DFT results

At the r²SCAN level, Rh<sub>2</sub>IrTe<sub>6</sub> (C2/m, monoclinic) shows a calculated bandgap energy of 0.00 eV.

At the HSE06 level, Cs2IF7 (C2/c) shows a calculated bandgap energy of 5.00 eV.

According to r²SCAN, Y2FeIr4Si3 (P-4m2) has a calculated bandgap energy of 0.00 eV.

According to HSE06, cubic antiperovskite Ba<sub>3</sub>AsN has a calculated bandgap energy of 0.64 eV.